Computed values

At the PBEsol level, a freestanding sheet of ZrTiSeS3O2 shows a hole effective mass (harmonic mean over directions) of 0.287 m0.
At the PBEsol level, PtAs2 (platinum diarsenide) (space group Pa-3) (remark: doubtful: the gap is so narrow that the bands may be inverted) shows a hole effective mass (harmonic mean over directions) of 0.188 m0.
According to revPBE, VCoSi (vanadium cobalt silicide) (space group F-43m) has a hole effective mass (harmonic mean over directions) of 0.705 m0.
According to mBJ, Li2TaNbO6 (space group P4/m) (remark: doubtful) has a hole effective mass (harmonic mean over directions) of 1.957 m0.
At the GFN1-xTB (tight binding) level, Mo4S6SeTe (space group Pm) (under 8 GPa pressure) shows a hole effective mass (harmonic mean over directions) of 0.889 m0.
At the PBEsol level, Ba2LaSbO6 (space group R-3) (+2.25% shear strain between [1-100] and [11-20]) (remark: doubtful) shows a hole effective mass (harmonic mean over directions) of 6.267 m0.
According to PBE+D3(BJ), Sn2SSe3 (space group P-3m1) (under uniaxial strain of -1% in the [1-100] direction) has a hole effective mass (harmonic mean over directions) of 0.776 m0, an E(ε) − E(0) of 0.743 meV/atom and a uniaxial stress σ (positive in tension) of -0.957 GPa.
At the AM05 level, Pb2TiSnO6 (space group Fm-3m) (remark: doubtful) shows a hole effective mass (harmonic mean over directions) of 0.802 m0.
At the PBEsol level, ilmenite NaSbO3 (space group R-3) (+1% biaxial strain in the (0001) plane) (remark: doubtful) shows a hole effective mass (harmonic mean over directions) of 4.501 m0.
According to PBEsol, Sn3GeO8 (space group P2) (under uniaxial strain of +2% in the [010] direction, other dimensions fixed) (remark: doubtful) has a hole effective mass (harmonic mean over directions) of 2.664 m0.
At the r²SCAN level, Pb7S4Se3 (space group R3m) (remark: doubtful) shows a hole effective mass (harmonic mean over directions) of 0.154 m0.
At the PBEsol level, BaPbZr2O6 (barium lead zirconium oxide) (space group I4mm) (under uniaxial strain of -0.5% in the [100] direction) (remark: doubtful) shows a hole effective mass (harmonic mean over directions) of 1.087 m0.